Simulation summary

When NbZrPb₂O₆ (space group P4/mmm) (input structure in space group P4/mmm) is calculated with SevenNet-0 (machine-learned potential), the formation energy per atom is -2.18 eV per atom.
When CdMn4P4S (space group I4/mmm) is calculated with PW91 (remark: doubtful: it includes the strain energy of another functional's geometry), the formation energy per atom is -0.04 eV per atom.